formula  system  functional  remark  Si 2p core-level binding-energy shift ΔE_B from the average peak position inside the pristine silicon [eV]
SiO2/Si(111)  Si atom (bonded to 3 O at 1.61 to 1.66 Å and 1 Si at 2.55 Å; 1.4 Å from the defect's centre; 2.8 Å into the amorphous SiO2 from the interface) at an O vacancy (charge 0; 3.8 Å into the amorphous SiO2 from the interface) in a stack  HSE06 ΔSCF  atoms' shifts narrowly missed their lab check; one small model of the interface; the frozen core made Si's shifts 12% too large in test molecules; includes this model's interface dipole  3.15